formula & space group & method & magnetic moment [μB/atom] \\
\hline
Ti$_{3}$Ir$_{2}$CoAl$_{3}$ intermetallic & P$\bar{6}$2m, #189 & mBEEF & 0.05 \\
MnCoRuSn intermetallic & Pmmm, #47 & AM05 & 1.02 \\